Simulation summary

MACE-MPA-0 (machine-learned potential) run on In3NbO7 (space group C2221) finished: cell volume per atom = 13 Å3/atom
LDA run on In2WBr6 (space group Fm-3m) finished: cell volume per atom = 27 Å3/atom
r²SCAN run on MgCd4SeTe4 (space group R3m) finished: cell volume per atom = 34 Å3/atom
r²SCAN run on MnIn12 (space group Im-3) finished: cell volume per atom = 25 Å3/atom
LDA run on CoNiInSb (space group Pmma), -3% biaxial strain in the (100) plane finished: cell volume per atom = 16 Å3/atom
r²SCAN run on Hf2ZrN2 (space group R3m), at 10 GPa finished: cell volume per atom = 13 Å3/atom
HSE06 run on La2CuN3 (space group Immm), +2.4% biaxial strain in the (100) plane finished: cell volume per atom = 15 Å3/atom
r2SCAN+SOC run on ScZr4TiSi4 (space group P4/m) finished: cell volume per atom = 18 Å3/atom
PBEsol run on GaPd6Te (space group P4/mmm) finished: cell volume per atom = 15 Å3/atom
PET-OMat-S (machine-learned potential) run on InGaP2 (space group P3m1), (0001) biaxial strain, ε = -1.5% finished: cell volume per atom = 23 Å3/atom
r²SCAN run on Ti4GeC2P (space group P-6m2) finished: cell volume per atom = 13 Å3/atom
PBEsol run on CaCrCoC2 (space group I-4m2), 120° spin spiral finished: cell volume per atom = 12 Å3/atom